Computed values

1. (001) facet of monoclinic-phase HfO2, fluorinated to 7.6 bridging F per nm², surface Hf atom (bonded to 5 O and 2 F; 1.4 Å below the surface's top heavy atom; one of 4 alike): r2SCAN ΔSCF on r2SCAN+rVV10 geometries (remark: its lab check passed, but had no case like this; one of several forms of this termination; the surface is metastable, as it has a lower form; its calibration, in a metal, may not carry over; less sure for a transition metal in a compound) binding energy Eb of the hafnium 4f7/2 level with respect to the vacuum level on a scale anchored to one measured peak 22.87 eV